- Σ5 (310)[001] symmetric tilt coincidence-site-lattice boundary in CsCl-type IrAl with Ti occupying the Al site, substitutional at an Al site 2.0 Å from the GB plane, one solute per 0.85 nm²: DFT-r2SCAN (remark: not checked against measurements) energy of the segregated solute minus that of the solute on a substitutional site in bulk IrAl -0.53 eV